First-principles data

monoclinic Cu2 Se2 Sn1 Te2 Zn1 (space group C2, No. 5) | r2SCAN | electron-phonon coupling λ with 0.1 holes per atom in r2SCAN: 0.22 | logarithmic mean energy of the phonons that couple with 0.1 holes per atom in r2SCAN: 9.8 meV | superconducting temperature by anisotropic theory with 0.1 holes per atom in r2SCAN: 0.0 K | superconducting temperature with 0.1 holes per atom in r2SCAN: 0.0 K
tetragonal Ce1 Ir2 P2 (space group P4/nmm, No. 129) | r2SCAN | volume: 16.5 Å³/atom
tetragonal Nb2 Si1 (space group I4/mcm, No. 140) | r2SCAN | least Grüneisen parameter of a zone-centre line above 50 cm⁻¹: 1.10 | highest zone-centre line's Grüneisen parameter: 1.46 | highest zone-centre line's slope with pressure: 3.07 cm⁻¹ per GPa | highest vibration at Γ, without the longitudinal shift: 420 cm⁻¹ | highest Raman-active line's slope with pressure: 2.81 cm⁻¹ per GPa | bulk modulus under hydrostatic pressure: 200 GPa
rhombohedral Cu1 Ge1 P1 Se1 (space group R3m, No. 160) | r2SCAN | ratio of the second-greatest to the greatest of the three principal plasma energies: 1 | share of sunlight that a flat surface absorbs: 66 % | transmittance of daylight through a film 10 nm thick: 47 % | plasmonic quality −ε1/ε2 at 633 nm: 0.00 | reflectance at 633 nm: 30 % | contrast of the reflectance between polarisations at 633 nm: 9 points